{"formula": "a free-standing (110) film of 8 cation layers cut from polar orthorhombic (Pca21) HfO2", "case": "polar axis c, in-plane lattice relaxed, with areas as cut, bare", "xc": "r2SCAN+rVV10", "remark": "not checked against measurements", "polar displacement in the film's middle as a share of the bulk's (along the bulk's direction) [%]": 95, "polar displacement of the cations relative to the anions in the film's middle (in-plane magnitude) [Å]": 0.272, "polar displacement of the cations relative to the anions in the film's middle (out-of-plane magnitude) [Å]": 0.000}
{"formula": "free-standing ZrO2 slab (parent phase: polar orthorhombic Pca21, orientation: (001), cation layers: 6)", "case": "ε_biaxial = -1.5%, 1 OH⁻(ads) on P+ and 1 H⁺(ads) on P− per cell of area 26 Å², polar axis ∥ [001]", "xc": "r2SCAN+rVV10", "remark": "not checked against measurements", "polar displacement in the film's middle as a share of the bulk's (along the bulk's direction) [%]": 105, "polar displacement of the cations relative to the anions in the film's middle (in-plane magnitude) [Å]": 0.008, "polar displacement of the cations relative to the anions in the film's middle (toward the positive face) [Å]": 0.318}
{"formula": "free-standing Hf0.5Zr0.5O2 slab (parent phase: polar orthorhombic Pca21, orientation: (111), cation layers: 5)", "case": "1×2 slab, polar along c, layer-by-layer Hf/Zr ordering, each 91 Å² cell carrying 3 added F⁻ on its positive face and 3 F in place of O on its negative face", "xc": "r2SCAN+rVV10", "remark": "not checked against measurements", "polar displacement in the film's middle as a share of the bulk's (along the bulk's direction) [%]": 126, "polar displacement of the cations relative to the anions in the film's middle (in-plane magnitude) [Å]": 0.279, "polar displacement of the cations relative to the anions in the film's middle (toward the positive face) [Å]": 0.237}
{"formula": "freestanding (0001)-oriented film of wurtzite GaN (P63mc, 6 cation layers thick)", "case": "2 by 2 cell, the positive face taking up 3 Cl⁻ and the negative face the same number of H⁺ for every 35 Å²", "xc": "r2SCAN+rVV10", "remark": "not checked against measurements", "polar displacement in the film's middle as a share of the bulk's (along the bulk's direction) [%]": 101, "polar displacement of the cations relative to the anions in the film's middle (in-plane magnitude) [Å]": 0.000, "polar displacement of the cations relative to the anions in the film's middle (toward the positive face) [Å]": 0.647}
{"formula": "freestanding (11-20)-oriented film of wurtzite ZnO (P63mc, 8 cation layers thick)", "case": "nothing adsorbed on either face", "xc": "r2SCAN+rVV10", "remark": "not checked against measurements", "polar displacement in the film's middle as a share of the bulk's (along the bulk's direction) [%]": 102, "polar displacement of the cations relative to the anions in the film's middle (in-plane magnitude) [Å]": 0.636, "polar displacement of the cations relative to the anions in the film's middle (out-of-plane magnitude) [Å]": 0.001}